Calculated properties

When the reaction of adsorbed Zn(C₂H₅)₂ with adsorbed MoF₅ to form adsorbed Zn(C₂H₅)₂F and MoF₄ on Mo(110) is calculated with harmonic transition-state theory on RPBE//rev-vdW-DF2 (remark: no saddle, as the path falls straight to the products), the lg(kf/s⁻¹) at 200 °C, site-normalised, unit coverages is 8.4, the lg(kf/s⁻¹) at 300 °C, site-normalised, unit coverages is 9.1 and the lg(kf/s⁻¹) at 400 °C, site-normalised, unit coverages is 9.5.

We ran HSE06-D3(BJ)//r2SCAN+rVV10 on the reaction Al* + 3 F* + 2 CH4(g) → AlF(CH3)2(g) + 2 HF(g) at the added Al atom (originally bonded to 5 F) on alpha-AlF₃ (01-12) slab with one surplus AlF₃ formula unit on the surface (1.92 nm² cell) (remark: r2SCAN+rVV10 missed its lab check on which materials etch) and found that its overall reaction energy per atom removed is 6.73 eV.

We ran r2SCAN+rVV10 on a freestanding (111)-oriented HfO₂ thin film 3 cation layers thick, cut from the ferroelectric orthorhombic Pca2_1 phase (polar axis c, in-plane lattice relaxed, with areas as cut, bare) (remark: not checked against measurements) and found that its mean cation–O bond length for 2-coordinate O on the positively polarized surface is 2.01 Å, its average Bader charge on O atoms bonded to 2 cations at the positively polarized surface is -1.29 e, its mean cation–O bond length for 3-coordinate O on the positively polarized surface is 2.14 Å, its average Bader charge on O atoms bonded to 3 cations at the positively polarized surface is -1.34 e, its mean cation–O bond length for 4-coordinate O on the positively polarized surface is 2.16 Å and its average Bader charge on O atoms bonded to 4 cations at the positively polarized surface is -1.33 e.

When Se on C's site in 3C-SiC (F-43m) (in its lowest form at each charge) is calculated with DD-r2SCAN (remark: not checked against measurements), the relaxation volume in charge state +2 with the Fermi level at the valence band maximum is 13.3 Å^3, the Ω_rel for q = +2 with EF at the conduction-band minimum is 12.7 Å^3, the strain derivative of the defect formation energy, dE_f/dε, for biaxial tension in the (001) plane, q = +2, EF at the VBM is -262 meV/% and the formation energy change per unit tensile strain under [110] uniaxial stress, q = +2, EF at the valence band maximum is -139 meV/%.

We ran rev-vdW-DF2 on CH₃NCH₂ adsorbed on tetragonal MoSi₂(110) with mixed Mo/Si termination (remark: this method missed its lab check) and found that its adsorption energy, with more negative values meaning stronger binding is -2.15 eV and its formation energy relative to CH₄(g), NH₃(g) and H₂(g) is 0.96 eV.

We ran r2SCAN-D4//ωB97X-D3(BJ) on the gas-phase dissociative ionization e⁻ + Mo(CO)5 → Mo(CO)4 + CO⁺ + 2 e⁻ (remark: not checked against measurements) and found that its thermodynamic energy threshold E_thr at 0 K is 15.55 eV.

When Mo replacing In in bixbyite indium(III) oxide (Ia-3, no. 206) (on the In site with 6 O neighbours at a mean 2.19 Å, net spin 1 μB at charge +2 and 2 μB at charge +1, in a metastable form at charge +2) is calculated with hybrid DFT (HSE06), the ΔQ (+2/+1) is 1.42 amu^½ Å and the maximum displacement of any atom between the q = +2 and q = +1 geometries is 0.13 Å.

When an O atom (bonded to 3 Ga at 1.81 to 1.96 Å) in amorphous gallium zinc oxide with an atomic Ga:Zn ratio of 5:1 (defect-free, quenched sample 1) is calculated with LAK on r2SCAN geometries (remark: such values missed their lab check; a learned potential made the glass; the sign means little, as η is near 1), the ¹⁷O C_Q is 4.90 MHz.

When a Ga atom (with a share of the trapped electrons; neighbours O at 1.87, 1.87 and 1.97 Å; nearest metal Ga at 2.45 Å; 1.27 Å from the defect) at an O vacancy (charge 0; the missing O was bonded to 3 Ga; nearest metals Ga at 1.3 Å, Ga at 1.7 Å, Ga at 3.0 Å, Ga at 3.2 Å and Ga at 3.3 Å) in amorphous Ga2O3 is calculated with DFT (r2SCAN) (remark: such values missed their lab check; a learned potential made the glass; includes a lasting rearrangement of the glass), the ⁷¹Ga NMR quadrupolar coupling parameter C_Q is 20.9 MHz and the asymmetry parameter η of the electric field gradient tensor is 0.58.

We ran B2GP-PLYP-D3(BJ)//ωB97X-D3(BJ) on the gas-phase dissociative ionization e⁻ + GeMe3(OSiMe3) → GeMe2(OSiMe3)⁺ + CH3 + 2 e⁻ (remark: not checked against measurements) and found that its thermodynamic energy threshold E_thr at 0 K is 9.54 eV.

When an O atom (bonded to 1 In, 1 Ga and 1 Zn; 3.54 Å from the defect) at interstitial H (charge -1; as a hydroxyl; nearest metals Zn at 2.4 Å, In at 2.7 Å, Zn at 2.8 Å, In at 2.9 Å and In at 2.9 Å) in reduced-density amorphous InGaZnO₄ (ρ = 5.24 g cm⁻³) is calculated with HSE06 on r2SCAN geometries (remark: such values missed their lab check; a learned potential made the glass; it may ionize in a larger cell; metals trap two of the electrons, and in HSE06 such forms are almost never as stable as charge +1), the ¹⁷O C_Q is 5.60 MHz.

We ran r2SCAN+rVV10 on the etch step (*O)3Si(OCH3) + HF(g) + H2O(g) → (*O)2SiF(OCH3) + *OH + H2O(g) (HF breaking the Si-O back bond, with H2O as the proton's relay) on α-cristobalite SiO₂(101) at a single-silanol coverage of 4.9 groups/nm² (1.63 nm² cell) and found that its Δμ per cell along the outward normal (final minus initial surface, any gaseous product removed) is 0.16 e Å.

We ran rev-vdW-DF2 on free-standing monolayer 1T-PtSe2 and found that its calculated band gap is 1.30 eV.

We ran scalar-relativistic r2SCAN on an isolated system of two neutral copper atoms (lowest electronic state found, spin-unrestricted) and found that its expectation value of S² at a separation of 2 Å is 0.00.

When the gas-phase reaction V(NMe2)4 → VH(NMe2)3 + MeN=CH2 is calculated with transition-state theory on PBE0-D3(BJ) (remark: not checked against measurements), the log10 of the high-pressure-limit rate constant in s⁻¹ at 200 °C is -10.3, the log10 of the high-pressure-limit rate constant in s⁻¹ at 300 °C is -6.1 and the log10 of the high-pressure-limit rate constant in s⁻¹ at 400 °C is -3.1.

When the gas-phase abstraction WF6 + SiCl3 → WF5 + SiCl3F is calculated with ωB97X-D3(BJ), the reaction entropy ΔSr (298 K, 1 bar) is 33.8 J/(mol K) and the ΔZPE of reaction is -1.0 kJ mol⁻¹.

We ran DFT (r2SCAN) on Y on Al's site in Al7BN8 (Cm) (an ordered alloy, on the 4b site with 4 N neighbours at a mean 1.90 Å) and found that its number of unpaired electrons in the +3 charge state is 1, its number of unpaired electrons in the +2 charge state is 0.0, its number of unpaired electrons in the 0 charge state is 0.0, its number of unpaired electrons in the -1 charge state is 1, its number of unpaired electrons in the -2 charge state is 0.0 and its μ_Y in the PAW sphere at defect charge state q = +3 is 0.03 Bohr magnetons.

We ran DFT (r2SCAN) on an O atom (neighbours Ga at 1.84 Å (which has 3 O), Zn at 2.00 Å (4 O), In at 2.40 Å (5 O), In at 2.46 Å (6 O); 2.54 Å from the defect) at an O vacancy (charge +1; the missing O was bonded to 1 Ga and 3 Zn; nearest metals Ga at 1.8 Å, Zn at 1.9 Å, Zn at 2.4 Å, Zn at 2.4 Å and Zn at 3.3 Å) in amorphous oxide with a metal composition of In:Ga:Zn = 2:1:3 (remark: a learned potential made the glass; it may ionize in a larger cell; this form is never the stable one in HSE06) and found that its s-like net spin within the atom's PAW radius is 0.004 electrons and its p-electron spin moment of the atom within its PAW sphere is 0.050 electrons.

When La,Al-codoped t-HfO₂ (P42/nmc) with 6.25% La and 6.25% Al on the cation sublattice and 3.12% of O sites vacant for charge compensation (stress-free, one quasi-random Hf28La2Al2O62 cell) is calculated with r2SCAN+rVV10 (remark: the tetragonal cell is distorted, and is tetragonal only on average), the cell volume normalised by the number of cation sites is 33.24 Å^3.

We ran DFT (r2SCAN) on lutetium-doped wurtzite GaN (8.33% of cation sites) (stress-free, one quasi-random Ga44Lu4N48 cell, uniform polarization reversal through the layered hexagonal structure) (remark: the same calculation in r2SCAN+rVV10 missed its lab check; real films switch at far lower fields) and found that its intrinsic coercive field for forward switching, from the steepest slope of the energy path is 35.4 MV/cm and its Ec,int from the path's maximum slope, backward direction is 35.4 MV/cm.

We ran r2SCAN+rVV10 on the reaction GeH2(g) + Cl* → GeH2Cl* (insertion in a surface bond) at a surface Ge atom on Cl/Ge(001)-(2×1) (2.56 nm² cell) and found that its ZPE(TS) − ZPE(adsorbed state) is 0.00 eV, its zero-point vibrational energy (ZPVE) correction to the TS energy, relative to the separated reactants is 0.11 eV, its zero-point correction to E_ads before reaction is 0.14 eV and its ZPE correction to the reaction energy, separated reactants → product is 0.16 eV.

We ran rev-vdW-DF2//PBE0-D3(BJ) on the gas-phase reaction CH3CH2I → C2H4 + HI (remark: the same calculation in ωB97M-V missed its lab check on main-group barriers) and found that its one-step enthalpy of activation, 298 K is 186.6 kJ mol⁻¹.

When the reaction [CH3O3S]* + MoO2Cl2 → Cl* + [CH3O3S]MoO2Cl at a full inhibitor layer of methanesulfonic acid (bound by MeSO3H + NH2* → CH3SO3* + NH3; 3.4 per nm²), less one molecule per cell, on a-Si₃N₄ surface bearing 4.3 NH₂ groups and 4.3 NH groups per nm² (1.16 nm² cell) is calculated with HSE06-D3(BJ)//r2SCAN+rVV10 (remark: not checked against measurements; its edge-sharing tetrahedra may be unusually reactive; one patch of a glass that a learned potential made; the slab has a lower form), the ETS relative to the separated reactants is 1.14 eV, the activation barrier from the adsorbed state is 2.36 eV, the reaction energy from the separated reactants to the adsorbed products is -0.34 eV and the reaction energy from the separated reactants to the separated products is 0.92 eV.

When the reaction Si-CH3 + NH3 → Si-NH2 + CH4 of one molecule with one Si-CH3 bond in organosilicate glass (SiCOH) with CH3/Si = 1 (Si₂₂C₂₂O₃₃H₆₆ model) (at one 1.84 Å bond picked as typical, with the attacked Si bonded to 3 O and 1 C, and the leaving C to 3 H and 1 Si at angles of 109°, 111° and 113° to the bond, before the molecule comes) is calculated with r2SCAN+rVV10 (remark: the glass is a bond-switching model), the partial charge of the attacked silicon from Bader analysis is 3.15 e and the Bader effective charge of the departing C atom is -0.74 e.